DFT results

AsBrSr2 [R-3m, no. 166] by HISS -> calculated E<sub>gap</sub> 2.32 eV